Computed values

Task: estimate the DFT (PBEsol) result for CsBaHgBi (F-43m).
Answer: mean electron effective mass 0.15 electron masses

Task: estimate the HSE06+D3 result for C6H2B2Cl2Te4 (P-1) (2 GPa).
Answer: mean electron effective mass 0.66 electron masses

Task: estimate the DFT-LDA result for orthorhombic SrSnO3 (Pnma).
Answer: mean electron effective mass 0.39 electron masses

Task: estimate the DFT (PBEsol) result for CaMgSn2O6 (Pmn21).
Answer: mean electron effective mass 0.32 electron masses

Q: What does DFT (PBEsol) give for Sc2S2Te (Immm) (+1.5% biaxial strain in the (001) plane)?
A: The mean electron effective mass is 0.50 electron masses.

Task: estimate the DFT-LDA result for C4S6 (P21/c).
Answer: mean electron effective mass 1.22 electron masses

Q: What does r2SCAN meta-GGA give for MgSn5O6 (P4mm) (biaxial ε∥ = -2%, (001) plane) (remark: doubtful: the gap is so narrow that the bands may be inverted)?
A: The mean electron effective mass is 0.37 electron masses.

Q: What does DFT (PBEsol) give for SrMgTi2N4 (P4mm) (remark: doubtful)?
A: The mean electron effective mass is 0.23 electron masses.